First-principles data

[DFT (PBE)] SnSi2O6 (space group C2) (remark: doubtful): directionally averaged hole effective mass (harmonic mean) = 3.158 mₑ
[DFT (PBE)] NaLiSb2F12 (space group R-3m), +1.6% biaxial strain in the (10-10) plane, other dimensions held (remark: doubtful): directionally averaged hole effective mass (harmonic mean) = 4.870 mₑ
[DFT (PBE)] Cs₂PbZnBr₆ (space group P4/mmm): directionally averaged hole effective mass (harmonic mean) = 0.219 mₑ
[DFT-LDA] GaBNP (space group P6̄m2): directionally averaged hole effective mass (harmonic mean) = 0.207 mₑ
[WC] Tl₂ClBr (space group P4/mmm) (remark: doubtful): directionally averaged hole effective mass (harmonic mean) = 0.422 mₑ
[r2SCAN meta-GGA] NbVMoO₈ (space group Cm): directionally averaged hole effective mass (harmonic mean) = 2.081 mₑ
[AM05] HfZrO4 (space group Pmmn), +1% uniaxial strain along [100] (remark: doubtful): directionally averaged hole effective mass (harmonic mean) = 1.129 mₑ
[GLLB-SC] Bi₂Sb₄Se₆Te₃, two-dimensional structure, ε_biax = +2.4% in plane: directionally averaged hole effective mass (harmonic mean) = 1.064 mₑ
[AM05] CaSrSn₂O₆ (space group P4/mmm), under 3 GPa (remark: doubtful): directionally averaged hole effective mass (harmonic mean) = 1.018 mₑ
[r2SCAN meta-GGA] MgCdZn₂O₄ (space group Amm2), under uniaxial strain of +0.8% in the [010] direction: directionally averaged hole effective mass (harmonic mean) = 0.671 mₑ
[rev-vdW-DF2] BaSrTi₂O₆ (space group P4/mmm), under 1.5 GPa (remark: doubtful): directionally averaged hole effective mass (harmonic mean) = 1.165 mₑ
[r2SCAN meta-GGA] KBaI₃ (space group Pnma): directionally averaged hole effective mass (harmonic mean) = 1.151 mₑ, E − E(P4/mbm) = -68.40 meV/atom